Simulation summary

Task: estimate the rev-vdW-DF2 result for a bilayer of MoSiGeN4 (N-Ge-N-Mo-N-Si-N from the bottom) on MoSi2N4 midway between AbBcBbA BcCaCcB and AbBcBbA CaAbAaC stacking (site order bottom to top, uppercase = anion, coherently strained layers) (remark: not checked against measurements).
Answer: E − E(AbBcBbA BcCaCcB) 14.00 meV per unit cell, vertical distance between the nearest atomic planes of adjacent layers 3.031 Å and electrostatic potential of the top vacuum region relative to the bottom one 578.6 mV